Simulation summary

aqueous oxidation of the Ge-Ge bond of Ge(OGeH3)(GeH3)2-GeH3 (a cluster model of germanium under its native oxide) by H2O2, 3 further explicit waters, etchant at 1 mol/L, one-step oxidation / ωB97M-V/C-PCM//B3LYP-D4 (remark: this method missed its lab check) / complexation free energy at 25 °C (reactant complex minus separated reactants) 33.2 kJ mol⁻¹ / Gibbs energy of the transition state relative to the separated reactants (2 Ge-O bonds form, Ge-Ge breaks and O-O breaks, 25 °C) 152.4 kJ mol⁻¹ / G(product complex) − G(separated reactants) at 25 °C -334.9 kJ mol⁻¹
SiC [P63mc], substitutional Cr on the Si site at a pure-edge threading dislocation (b = a), 4H polytype, Burgers vector 1/3⟨11-20⟩, line along [0001], glide plane (1-100), lowest core structure found, one defect per 10.1 Å of line / DFT (r2SCAN) (remark: this method missed its lab check in Si; may not be converged with the cell's size; a better reconstructed core would probably bind less) / defect–dislocation interaction energy, attraction counted as positive, Fermi energy 0.69 eV above the valence band edge 2.10 eV / defect–dislocation interaction energy, attraction counted as positive, Fermi energy 1.38 eV above the valence band edge 2.35 eV
α-quartz SiO2, complex formed by substitutional aluminum on the silicon site and a hydrogen interstitial, net spin 1 μB at charge -1 and 0 μB at charge -2 / hybrid DFT (HSE06) (remark: one charge is never the lowest (negative U); the pair isn't bound at some charges) / E(1-/2-) - E_VBM 5.82 eV / E_CBM - E(1-/2-) 2.01 eV
reaction Cu(iPr-amd)* → Cu* + iPr-amd* on Al-terminated θ-CuAl2(001) precovered with 16.4 H per nm², 1.83 nm² cell, iPr-amd: N,N'-diisopropylacetamidinate / RPBE//rev-vdW-DF2 (remark: the surface itself rearranges; the layer rearranges into a higher form than its reference, and a lower one may exist; may include a further rebuilding of the surface; the barrier may be far too high, as the top wasn't joined to the reactant; any barrier to entering the layer is left out; no saddle, as the path falls straight to the products) / energy of the highest point on the proposed path relative to the gas-phase reactant -0.40 eV
WN [Pm-3m], lanthanum interstitial / DFT (r2SCAN) (remark: not checked against measurements; a lower resting form isn't counted) / heat of solution of La from bulk lanthanum 3.71 eV
monoclinic Ga2O3, substitutional rhodium on the gallium site, octahedral Ga site, neutral, 1e20 defects/cm³ / r2SCAN + T-matrix and Boltzmann transport (remark: this method missed its lab check) / mean defect scattering rate of 1.5 THz phonons 0.46 ns⁻¹ / mean defect scattering rate of 2 THz phonons 1.5 ns⁻¹ / mean defect scattering rate of 3 THz phonons 5.6 ns⁻¹ / mean defect scattering rate of 4 THz phonons 19 ns⁻¹ / mean defect scattering rate of 6 THz phonons 28 ns⁻¹
CH3CH2I(ads) → C2H5(ads) + I(ads) on Ru(0001) with 1.3 nm⁻² of preadsorbed 2,4-dimethylpentadienyl, 1.59 nm² cell, dmpd: 2,4-dimethylpentadienyl / RPBE//rev-vdW-DF2 (remark: the clean surface's cell may differ in width; further bonds break past the saddle) / change in apparent activation energy relative to the clean surface, both measured from the gas phase 0.28 eV
InP [F-43m], Al substituting for In at the In core of a 90° Shockley partial, Burgers vector 1/6⟨112⟩, line along ⟨110⟩, glide plane (111), core structure: glide set, with the double-period reconstruction, one defect per 16.7 Å of line / HSE06 on r2SCAN geometries (remark: the same calculation in r2SCAN missed its lab check in Si) / defect–dislocation interaction energy, attraction counted as positive, Fermi energy 0.82 eV above the valence band edge 0.19 eV / defect–dislocation interaction energy, attraction counted as positive, Fermi energy 1.35 eV above the valence band edge 0.17 eV
γ-InSe [R3m], lithium interstitial / DD-RSH-CAM (remark: a lower state may be missing; this method missed its lab check) / most positive thermodynamically stable charge state 1 e / lowest stable charge state 0.00 e
H interstitial near the 4H-SiC(11-20)/nitrided SiO2 interface, 2.3 Å into the amorphous SiO2 from interface 1, bonded to 1 N at charge +1, bonded to 1 Si at charge -1 / TASK (remark: one site in one model; its depth differs with its charge; the same calculation in HSE06 missed its lab check) / effective correlation energy U_eff at charge state 0 -2.73 eV
non-crystalline In-Ga oxide of metal composition In:Ga = 2:1, O atom (bonded to 4 In; 2.93 Å from the defect) at interstitial H (charge -1; as H on metal; nearest metals In at 1.7 Å, In at 2.7 Å, In at 2.9 Å, In at 3.3 Å and In at 3.4 Å) / DFT (r2SCAN) (remark: not checked against measurements; a learned potential made the glass; usually not the lowest form at this charge; includes a lasting rearrangement of the glass; without the cell's charged background, about 0.2 eV higher per unit of positive charge; with the core hole its sign may differ) / initial-state O 1s core-level binding energy shift relative to the O average in the defect-free film 0.26 eV / defect-induced initial-state shift in the O 1s binding energy of the same atom 0.20 eV
Cl_O in amorphous In-Ga-Zn-O (In:Ga:Zn = 3:1:1), mean over sites / HISS (remark: a learned potential made the glass; not checked against measurements; some of the neutral vacancies are shallow in r2SCAN, and may ionise in a larger cell) / Fermi level, counted upwards from the conduction band minimum, at which the ion takes two electrons and parts into a neutral O vacancy and a distant ion (charge +1) 0.53 eV
HCO adsorbed on Rh(111) precovered with 1.9 (MeCp) per nm², 1.57 nm² cell / RPBE//rev-vdW-DF2 (remark: the same calculation in rev-vdW-DF2 missed its lab check on clean surfaces) / energy of formation from CH4(g), H2O(g) and H2(g) 1.97 eV
AlN, complex formed by substitutional gallium on the aluminum site and a nitrogen vacancy defect, charge 0, spin 1/2, about C1 symmetry, nucleus: N with 3 Al at 1.86 to 1.87 Å and 1 Ga at 1.99 Å, 1.99 Å from the atom with the most spin / hybrid DFT (HSE06) / nitrogen-14 hyperfine interaction tensor eigenvalue closest to zero 22.2 MHz / nitrogen-14 hyperfine interaction tensor eigenvalue with the middle absolute value 22.3 MHz / largest-magnitude principal component of the nitrogen-14 hyperfine interaction 31.6 MHz / core-polarization correction to the ¹⁴N Fermi-contact hyperfine coupling -2.66 MHz
ZrHfO4 [Pc], complex formed by substitutional lanthanum on the zirconium site and substitutional yttrium on the hafnium site, polar orthorhombic phase, Hf and Zr in alternate (001) planes, charge -1, spin 1/2, about C1 symmetry, nucleus: Hf with 7 O at 2.02 to 2.27 Å, 4.01 Å from the atom with the most spin / hybrid DFT (HSE06) (remark: this charge is never the stable one; the isotropic part lacks core polarization) / isotropic hyperfine coupling constant of ¹⁷⁷Hf 12.7 MHz / ¹⁷⁷Hf anisotropic hyperfine parameter b (A∥ = a + 2b) 4.83 MHz
the reaction Ti(CH3CH(CH3)O)4* → Ti(CH3CH(CH3)O)3(CH3C(CH3)O)* + H* on Si-terminated C54-TiSi2(111) precovered with 2.8 CH3CH(CH3)O per nm², 1.82 nm² cell / optB88-vdW//rev-vdW-DF2 (remark: the same calculation in rev-vdW-DF2 missed its lab check on clean surfaces' barriers; the surface itself rearranges; the search may have missed a lower arrangement of the layer; it binds differently on the clean surface) / change in apparent activation energy relative to the clean surface, both measured from the gas phase 1.21 eV